Simulation summary

LAK on r2SCAN geometries run on a-InGaZnO (In:Ga:Zn = 1:2:1), O atom (bonded to 2 Ga and 1 Zn; 3.67 Å from the defect) at an O vacancy holding one H (charge -1; as H on metal; the missing O was bonded to 1 In, 2 Ga and 1 Zn; nearest metals Ga at 1.8 Å, In at 2.0 Å, In at 2.2 Å, Zn at 2.5 Å and In at 3.2 Å) (remark: such values missed their lab check; a learned potential made the glass; the structure isn't a minimum in HSE06; metals trap two of the electrons, and in HSE06 such forms are almost never as stable as charge +1) finished: quadrupole coupling C_Q of ¹⁷O = 4.44 MHz
r2SCAN with semicore states run on amorphous In-Ga oxide (In:Ga = 2:1), O atom (bonded to 2 In and 1 Ga at 1.83 to 2.13 Å), defect-free, quenched sample 1 (remark: such values missed their lab check; a learned potential made the glass) finished: quadrupole coupling C_Q of ¹⁷O = 5.18 MHz
LAK on r2SCAN geometries run on low-density non-crystalline InGaZnO4 (mass density 5.24 g/cm³), O atom (bonded to 2 In and 1 Zn; 2.58 Å from the defect) at an O vacancy holding one H (charge -1; as H on metal; the missing O was bonded to 1 In, 1 Ga and 1 Zn; nearest metals Ga at 1.7 Å, Zn at 1.9 Å, Zn at 2.9 Å, In at 3.2 Å and In at 3.6 Å) (remark: such values missed their lab check; a learned potential made the glass; it may ionize in a larger cell; metals trap two of the electrons, and in HSE06 such forms are almost never as stable as charge +1; the sign means little, as η is near 1) finished: quadrupole coupling C_Q of ¹⁷O = -4.42 MHz
DFT (r2SCAN) run on a-InGaZnO (In:Ga:Zn = 2:1:1), O atom (bonded to 1 In, 1 Ga and 1 Zn; 2.77 Å from the defect) at an O vacancy holding two H (charge 0; as two H on metals; the missing O was bonded to 1 In, 1 Ga and 1 Zn; nearest metals Zn at 1.5 Å, Ga at 2.0 Å, In at 2.2 Å, Ga at 2.8 Å and Zn at 3.7 Å) (remark: such values missed their lab check; a learned potential made the glass) finished: quadrupole coupling C_Q of ¹⁷O = 3.83 MHz, field-gradient asymmetry η = 0.46
HSE06 on r2SCAN geometries run on a-InGaZnO (In:Ga:Zn = 1:1:4), O atom (bonded to 4 Zn at 1.93 to 2.01 Å), pristine, quenched model 1 (remark: such values missed their lab check; a learned potential made the glass; the sign means little, as η is near 1) finished: quadrupole coupling C_Q of ¹⁷O = -2.55 MHz
DFT (r2SCAN) run on a-InGaZnO (In:Ga:Zn = 3:2:1), O atom (bonded to 3 In; 3.57 Å from the defect) at an O vacancy holding two H (charge +2; as one H on metal and a hydroxyl; the missing O was bonded to 2 In, 1 Ga and 1 Zn; nearest metals Ga at 1.9 Å, Zn at 2.4 Å, In at 2.7 Å, In at 3.0 Å and In at 3.7 Å) (remark: such values missed their lab check; a learned potential made the glass) finished: quadrupole coupling C_Q of ¹⁷O = 4.46 MHz, field-gradient asymmetry η = 0.27
HSE06 on r2SCAN geometries run on a-InGaZnO (In:Ga:Zn = 3:1:1), O atom (bonded to 4 In; 3.35 Å from the defect) at interstitial H (charge -1; as H on metal; nearest metals In at 1.9 Å, In at 2.0 Å, In at 2.7 Å, Zn at 2.9 Å and In at 3.2 Å) (remark: such values missed their lab check; a learned potential made the glass; usually not the lowest form at this charge; includes a lasting rearrangement of the glass) finished: quadrupole coupling C_Q of ¹⁷O = 3.05 MHz
r2SCAN with semicore states run on amorphous In-Ga-Zn oxide (In:Ga:Zn = 1:4:1), O atom (bonded to 2 Ga and 1 Zn at 1.81 to 1.94 Å), defect-free, quenched sample 2 (remark: such values missed their lab check; a learned potential made the glass) finished: quadrupole coupling C_Q of ¹⁷O = 4.82 MHz
HSE06 on r2SCAN geometries run on Ga2O3 (amorphous), O atom (bonded to 3 Ga; 2.86 Å from the defect) at an O vacancy (charge 0; the missing O was bonded to 3 Ga; nearest metals Ga at 1.5 Å, Ga at 1.7 Å, Ga at 2.2 Å, Ga at 3.3 Å and Ga at 3.5 Å) (remark: such values missed their lab check; a learned potential made the glass) finished: quadrupole coupling C_Q of ¹⁷O = 5.35 MHz
DFT (r2SCAN) run on a-InGaZnO (In:Ga:Zn = 2:1:2), O atom (bonded to 2 In and 2 Ga; 2.72 Å from the defect) at an O vacancy holding one H (charge -1; as H on metal; the missing O was bonded to 1 In, 1 Ga and 2 Zn; nearest metals Ga at 1.5 Å, In at 1.9 Å, Zn at 2.2 Å, In at 3.0 Å and In at 3.6 Å) (remark: such values missed their lab check; a learned potential made the glass; metals trap two of the electrons, and in HSE06 such forms are almost never as stable as charge +1) finished: quadrupole coupling C_Q of ¹⁷O = -2.72 MHz, field-gradient asymmetry η = 0.85
DFT (r2SCAN) run on amorphous InGaO_x (In/Ga = 3/1), O atom (bonded to 4 In at 2.08 to 2.54 Å), pristine, quenched model 4 (remark: such values missed their lab check; a learned potential made the glass) finished: quadrupole coupling C_Q of ¹⁷O = -2.03 MHz, field-gradient asymmetry η = 0.77
LAK on r2SCAN geometries run on a-InGaZnO (In:Ga:Zn = 1:3:2), O atom (bonded to 1 In, 2 Ga and 1 Zn at 1.94 to 2.28 Å), pristine, quenched model 4 (remark: such values missed their lab check; a learned potential made the glass) finished: quadrupole coupling C_Q of ¹⁷O = -2.15 MHz
HSE06 on r2SCAN geometries run on a-InGaZnO (In:Ga:Zn = 3:1:2), O atom (bonded to 1 In and 3 Zn; 3.10 Å from the defect) at an O vacancy (charge 0; the missing O was bonded to 1 In, 1 Ga and 2 Zn; nearest metals Ga at 1.7 Å, In at 1.9 Å, Zn at 2.4 Å, Zn at 2.9 Å and Zn at 2.9 Å) (remark: such values missed their lab check; a learned potential made the glass; includes a lasting rearrangement of the glass) finished: quadrupole coupling C_Q of ¹⁷O = -2.07 MHz
LAK on r2SCAN geometries run on amorphous InZnO_x (In/Zn = 1/2), O atom (bonded to 1 In and 3 Zn at 1.91 to 2.12 Å), pristine, quenched model 1 (remark: such values missed their lab check; a learned potential made the glass) finished: quadrupole coupling C_Q of ¹⁷O = 2.73 MHz
LAK on r2SCAN geometries run on amorphous InGaO_x (In/Ga = 1/5), O atom (bonded to 1 In and 2 Ga; 2.83 Å from the defect) at an O vacancy holding one H (charge -1; as H on metal; the missing O was bonded to 3 Ga; nearest metals Ga at 1.6 Å, In at 1.8 Å, Ga at 2.1 Å, Ga at 3.1 Å and Ga at 3.4 Å) (remark: such values missed their lab check; a learned potential made the glass; metals trap two of the electrons, and in HSE06 such forms are almost never as stable as charge +1) finished: quadrupole coupling C_Q of ¹⁷O = -5.66 MHz
LAK on r2SCAN geometries run on amorphous In-Ga oxide (In:Ga = 1:1), O atom (bonded to 3 In and 1 Ga; 3.90 Å from the defect) at an O vacancy holding two H (charge 0; as two H on metals; the missing O was bonded to 1 In and 2 Ga; nearest metals Ga at 1.9 Å, Ga at 2.0 Å, In at 2.2 Å, In at 3.2 Å and Ga at 3.2 Å) (remark: such values missed their lab check; a learned potential made the glass) finished: quadrupole coupling C_Q of ¹⁷O = -2.34 MHz
HSE06 on r2SCAN geometries run on amorphous In-Ga-Zn oxide (In:Ga:Zn = 5:1:3), O atom (bonded to 3 In and 1 Zn; to 2 In and 1 Zn without the defect; 3.54 Å from the defect) at an O vacancy (charge +2; the missing O was bonded to 4 In; nearest metals In at 2.1 Å, In at 2.4 Å, In at 2.5 Å, In at 2.6 Å and Zn at 3.7 Å) (remark: such values missed their lab check; a learned potential made the glass) finished: quadrupole coupling C_Q of ¹⁷O = 2.76 MHz
LAK on r2SCAN geometries run on a-InGaZnO (In:Ga:Zn = 4:2:3), O atom (bonded to 2 In and 1 Ga at 1.88 to 2.22 Å), pristine, quenched model 5 (remark: such values missed their lab check; a learned potential made the glass) finished: quadrupole coupling C_Q of ¹⁷O = 4.78 MHz
DFT (r2SCAN) run on a-InGaZnO (In:Ga:Zn = 1:3:6), O atom (bonded to 1 In, 1 Ga and 2 Zn; 2.59 Å from the defect) at interstitial H (charge +1; as a hydroxyl; nearest metals Zn at 2.5 Å, Zn at 2.5 Å, Zn at 2.5 Å, In at 2.6 Å and Zn at 3.1 Å) (remark: such values missed their lab check; a learned potential made the glass) finished: quadrupole coupling C_Q of ¹⁷O = -3.33 MHz, field-gradient asymmetry η = 0.55
LAK on r2SCAN geometries run on In2O3 (amorphous), O atom (bonded to 3 In; 3.41 Å from the defect) at an O vacancy holding one H (charge +1; as H on metal; the missing O was bonded to 4 In; nearest metals In at 2.0 Å, In at 2.1 Å, In at 2.4 Å, In at 2.4 Å and In at 3.7 Å) (remark: such values missed their lab check; a learned potential made the glass) finished: quadrupole coupling C_Q of ¹⁷O = 3.35 MHz
HSE06 on r2SCAN geometries run on a-InGaZnO (In:Ga:Zn = 5:1:6), O atom (bonded to 1 In and 3 Zn; 3.10 Å from the defect) at an O vacancy holding one H (charge +1; as H on metal; the missing O was bonded to 2 In and 2 Zn; nearest metals Zn at 2.2 Å, In at 2.2 Å, Zn at 2.6 Å, Zn at 2.6 Å and In at 2.7 Å) (remark: such values missed their lab check; a learned potential made the glass) finished: quadrupole coupling C_Q of ¹⁷O = -2.80 MHz
LAK on r2SCAN geometries run on amorphous InZnO_x (In/Zn = 1/3), O atom (of a hydroxyl; neighbours Zn at 2.02 Å (which has 4 O), In at 2.23 Å (6 O), In at 2.50 Å (6 O); H at 0.993 Å; 0.99 Å from the defect) at interstitial H (charge +1; as a hydroxyl; nearest metals Zn at 2.1 Å, Zn at 2.4 Å, In at 2.6 Å, In at 2.7 Å and Zn at 2.7 Å) (remark: such values missed their lab check; a learned potential made the glass; includes a lasting rearrangement of the glass) finished: quadrupole coupling C_Q of ¹⁷O = -4.21 MHz, field-gradient asymmetry η = 0.61
LAK on r2SCAN geometries run on a-InGaZnO (In:Ga:Zn = 4:1:1), O atom (bonded to 4 In; 3.23 Å from the defect) at interstitial H (charge -1; as a hydroxyl; nearest metals In at 2.4 Å, Zn at 2.5 Å, In at 2.5 Å, In at 2.8 Å and In at 2.9 Å) (remark: such values missed their lab check; a learned potential made the glass; metals trap two of the electrons, and in HSE06 such forms are almost never as stable as charge +1; includes a lasting rearrangement of the glass) finished: quadrupole coupling C_Q of ¹⁷O = 0.99 MHz
HSE06 on r2SCAN geometries run on amorphous GaZnO_x (Ga/Zn = 1/1), O atom (bonded to 2 Ga and 1 Zn at 1.86 to 1.98 Å), pristine, quenched model 1 (remark: such values missed their lab check; a learned potential made the glass) finished: quadrupole coupling C_Q of ¹⁷O = 5.30 MHz